crystal	symmetry	system	functional	remark	result
Zr3Ti3Te4	Amm2	+1% uniaxial strain along [100]	r²SCAN-L	doubtful	density of states within about 0.2 eV of the Fermi level 0.521 states/eV per atom
Sc2ZrN3	No. 71	-	HSE06	-	density of states within about 0.2 eV of the Fermi level 0.157 states/eV per atom
TiMoNi	I4mm	-	vdW-DF3-opt2	-	density of states within about 0.2 eV of the Fermi level 0.955 states/eV per atom; mean Fermi velocity 2.720 10⁵ m/s
Pt2CdCu	No. 99	-	LDA	-	density of states within about 0.2 eV of the Fermi level 0.480 states/eV per atom; mean Fermi velocity 6.734 10⁵ m/s